First-principles data

crystal	symmetry	functional	remark	highest phonon wavenumber at q = 0 (without LO–TO splitting) [cm⁻¹]
Nb3Rh7	C2/m	GGA-PBEsol	without LO-TO splitting	240
HfZrS2Te2	C2/m	rVV10	without LO-TO splitting	288
Ni2AgIn2	P-3m1	PET-OMat-S (machine-learned potential)	without LO-TO splitting	214
Fe2Al	I41/amd	r²SCAN	without LO-TO splitting	376
CsLiCu2Br4	I222	GGA-PBEsol	without LO-TO splitting	312
Y4HfRh5	P4/mmm	MACE-MPA-0 (machine-learned potential)	without LO-TO splitting	170
Sc2Ru3Al	Cmmm	GGA-PBEsol	without LO-TO splitting	315
Hf2ZrTaS8	C2/m	rVV10	without LO-TO splitting	334
MgRuCoGe	F-43m	SevenNet-l3i5 (machine-learned potential)	without LO-TO splitting	286
Ti2PtNi2	P4/mbm	PET-OMat-S (machine-learned potential)	without LO-TO splitting	297
Zr4Ru	I4/m	GGA-PBEsol	without LO-TO splitting	212
Ta7Rh6	R-3m	GGA-PBEsol	without LO-TO splitting	324
Si3Ge2Sn	Cm	PET-OMat-S (machine-learned potential)	without LO-TO splitting	456
PdZn8	I4/mmm	GGA-PBEsol	without LO-TO splitting	187
Ag2Cu4Al	R3m	GGA-PBEsol	without LO-TO splitting	298
HfTi2C	Cmmm	PET-MAD-S 1.6 (machine-learned potential)	without LO-TO splitting	609
Pt3Ni7	C2/m	PET-OMat-S (machine-learned potential)	without LO-TO splitting	252
SrNiGe3	I4mm	PET-OMat-S (machine-learned potential)	without LO-TO splitting	224
V2Pd3	I4/mmm	MACE-MPA-0 (machine-learned potential)	without LO-TO splitting	234
HfSn3S4Se4	Cm	rVV10	without LO-TO splitting	308
SrMgPt2Sn	I-4m2	PET-MAD-S 1.6 (machine-learned potential)	without LO-TO splitting	257
NbRh2Al	P4/mmm	GGA-PBEsol	without LO-TO splitting	341
YAgAl4Ge2	R-3m	GGA-PBEsol	without LO-TO splitting	287
Mn2Ga2Si	P-3m1	GGA-PBEsol	without LO-TO splitting	398
CoAl3	P42/mnm	GGA-PBEsol	without LO-TO splitting	433
NiAu5Cu6	Cmmm	MACE-MPA-0 (machine-learned potential)	without LO-TO splitting	196
Fe2CoPdNi2	C2/m	EAM (force field)	without LO-TO splitting	287
Rb2NaAs	P63/mmc	GGA-PBEsol	without LO-TO splitting	149
HfZrCoSi2	I-4m2	PET-OMat-S (machine-learned potential)	without LO-TO splitting	502
NiAu2Sn4	C2/m	GGA-PBEsol	without LO-TO splitting	205
Ru3PtGeSi3	P4mm	GGA-PBEsol	without LO-TO splitting	428
KCaAs	P4/nmm	PET-OMAD-S (machine-learned potential)	without LO-TO splitting	227